First-principles data

crystal & space group & case & theory & remark & result & experiment \\
\hline
CoPtF$_6$ & R$\bar{3}$ & (10$\bar{1}$0)-plane biaxial strain: -0.8% & DFT-HSE06 & - & lattice constant c 13.52 Å; density 5.924 g/cm³; mean distance to the nearest neighbour 1.945 Å; shortest distance from Co to its first shell of neighbours 2.030 Å; longest distance from Co to its first shell of neighbours 2.037 Å; strain normal to the (10-10) plane 0.680 % & unstrained CoPtF6 (LiSbF6 type, R-3): a = 5, c = 13.82 Å (powder), density 6.09 g/cm³ (powder) \\
In4GaP3As2 & R3m & +3% uniaxial strain along [11-20] & DFT-r2SCAN & - & lattice constant c 50.97 Å; density 4.916 g/cm³; mean distance to the nearest neighbour 2.532 Å; shortest distance from Ga to its first shell of neighbours 2.449 Å; longest distance from Ga to its first shell of neighbours 2.541 Å; mean transverse strain -0.801 % & - \\
Zn$_3$S$_2$Se & I$\bar{4}$m2 & (100)-plane biaxial strain: -1% & DFT-r2SCAN & - & lattice constant c 16.28 Å; density 4.621 g/cm³; mean distance to the nearest neighbour 2.347 Å; shortest distance from Se to its first shell of neighbours 2.418 Å; longest distance from Se to its first shell of neighbours 2.423 Å; strain normal to the (100) plane 0.777 % & - \\
tetragonal rutile SnO$_2$ & - & (100)-plane biaxial strain: +1% & DFT-r2SCAN & - & lattice constant c 3.240 Å; density 6.820 g/cm³; mean distance to the nearest neighbour 2.062 Å; shortest distance from O to its first shell of neighbours 2.062 Å; longest distance from O to its first shell of neighbours 2.080 Å; strain normal to the (100) plane -1.264 % & unstrained SnO2 (cassiterite, P42/mnm): density 6.99 g/cm³ (gem-quality mineral); unstrained SnO2 (tetragonal, P42/mnm): a = 4.738, c = 3.187 Å \\
Ag$_3$CuCl$_4$ & I$\bar{4}$2m & (100)-plane biaxial strain: +3.6% & DFT-HSE06 & - & lattice constant c 12.16 Å; density 4.269 g/cm³; mean distance to the nearest neighbour 2.470 Å; shortest distance from Ag to its first shell of neighbours 2.629 Å; longest distance from Ag to its first shell of neighbours 2.633 Å; strain normal to the (100) plane -6.359 % & - \\
Al$_2$SiS & I$\bar{4}$2d & -1% uniaxial strain parallel to [100] & DFT-r2SCAN & - & lattice constant c 11.28 Å; density 2.202 g/cm³; mean distance to the nearest neighbour 2.404 Å; shortest distance from S to its first shell of neighbours 2.415 Å; longest distance from S to its first shell of neighbours 2.420 Å; mean transverse strain 0.353 % & - \\
NiAuPb$_2$ & P$\bar{3}$m1 & (10$\bar{1}$0)-plane biaxial strain: -3.6% & DFT-r2SCAN & - & lattice constant c 5.115 Å; density 13.06 g/cm³; mean distance to the nearest neighbour 2.639 Å; shortest distance from Pb to its first shell of neighbours 2.719 Å; longest distance from Pb to its first shell of neighbours 2.938 Å; strain normal to the (10-10) plane 4.986 % & - \\
LaScInN$_3$ & Imm2 & - & DFT-HSE06 & doubtful: two programs disagree under PBEsol & lattice constant c 11.33 Å & - \\
FrOsF$_6$ & R$\bar{3}$m & (10$\bar{1}$0)-plane biaxial strain: -1% & DFT-HSE06 & - & lattice constant c 8.349 Å; density 5.336 g/cm³; mean distance to the nearest neighbour 2.050 Å; shortest distance from F to its first shell of neighbours 1.879 Å; longest distance from F to its first shell of neighbours 1.880 Å; strain normal to the (10-10) plane 0.521 % & - \\
Be$_2$CdZn$_2$S$_5$ & R3m & (11$\bar{2}$0)-plane biaxial strain: +1% & DFT-HSE06 & - & lattice constant c 46.96 Å; density 3.712 g/cm³; mean distance to the nearest neighbour 2.226 Å; shortest distance from Be to its first shell of neighbours 2.082 Å; longest distance from Be to its first shell of neighbours 2.272 Å; strain normal to the (11-20) plane -0.749 % & - \\
chalcopyrite BeGeN$_2$ & - & (100)-plane biaxial strain: +0.8% & DFT-r2SCAN & - & lattice constant c 8.507 Å; density 4.889 g/cm³; mean distance to the nearest neighbour 1.802 Å; shortest distance from Be to its first shell of neighbours 1.780 Å; longest distance from Be to its first shell of neighbours 1.782 Å; strain normal to the (100) plane -0.681 % & - \\
Ga4BAs5 & R3m & +1% uniaxial strain along [11-20] & DFT-r2SCAN & - & lattice constant c 47.80 Å; density 5.235 g/cm³; mean distance to the nearest neighbour 2.334 Å; shortest distance from Ga to its first shell of neighbours 2.411 Å; longest distance from Ga to its first shell of neighbours 2.451 Å; mean transverse strain -0.220 % & - \\